First-principles data

Q: What does LAK + Boltzmann transport with a constant mean free path give for half-Heusler MgNiSb (space group F-43m, no. 216) (DFT-r2SCAN optimised crystal structure) (remark: not checked against measurements)?
A: The transverse orbital magnetoresistance Δρ/ρ (averaged over three axes, with field times mean free path at 100 T nm) is 0.60 %, the transverse orbital magnetoresistance Δρ/ρ (averaged over three axes, with field times mean free path at 1000 T nm) is 18 %, the longitudinal orbital magnetoresistance Δρ/ρ (averaged over three axes, with field times mean free path at 100 T nm) is 0.62 % and the longitudinal orbital magnetoresistance Δρ/ρ (averaged over three axes, with field times mean free path at 1000 T nm) is 16 %.